With PBEsol on HSE06 geometries, we obtain for interstitial Ta in alpha-Al2O3 (R-3c) (charge +2, spin 1/2, about Ci symmetry, nucleus: Ta with 6 O at 2.08 to 2.11 Å and 2 Al at 2.33 Å, part of the defect and with the most spin) (remark: transition-metal guests' couplings missed their lab check; this charge is never the stable one; much of the isotropic part may be the PAW potential's error; the PAW potential made test molecules' isotropic parts too large; the orbital term is left out, and may be large; the isotropic part lacks core polarization) a Fermi contact term of the ¹⁸¹Ta hyperfine coupling of -368 MHz.
With DD-PBE0 on HSE06 geometries, we obtain for the Ta–O complex (Ta_Hf–O_i) in hafnium zirconate (#7) (polar orthorhombic phase, Hf and Zr in alternate (001) planes, charge -2, spin 1/2, about C1 symmetry, nucleus: Ta with 8 O at 2.00 to 2.65 Å, part of the defect and with the most spin) (remark: transition-metal guests' couplings missed their lab check; much of the isotropic part may be the PAW potential's error; the PAW potential made test molecules' isotropic parts too large; the orbital term is left out, and may be large; the isotropic part lacks core polarization) a Fermi contact term of the ¹⁸¹Ta hyperfine coupling of -451 MHz.
Calculations on a substitutional Ta impurity at the Al site in 2H-aluminium nitride (charge +1, spin 1/2, about Cs symmetry, nucleus: Ta with 5 N at 1.96 to 2.78 Å, part of the defect and with the most spin) with PBEsol on HSE06 geometries (remark: transition-metal guests' couplings missed their lab check; much of the isotropic part may be the PAW potential's error; the PAW potential made test molecules' isotropic parts too large; the orbital term is left out, and may be large; the isotropic part lacks core polarization) yield a Fermi contact term of the ¹⁸¹Ta hyperfine coupling of -206 MHz.
Calculations on the La–Ta complex (La_Hf–Ta_Hf) in polar orthorhombic hafnium(IV) oxide (#29) (charge -1, spin 1/2, about C1 symmetry, nucleus: Ta with 7 O at 1.94 to 2.26 Å, part of the defect and with the most spin) with DD-PBE0 on HSE06 geometries (remark: transition-metal guests' couplings missed their lab check; much of the isotropic part may be the PAW potential's error; the PAW potential made test molecules' isotropic parts too large; the electron may be partly the host's own; the orbital term is left out, and may be large; the isotropic part lacks core polarization) yield a Fermi contact term of the ¹⁸¹Ta hyperfine coupling of -500 MHz.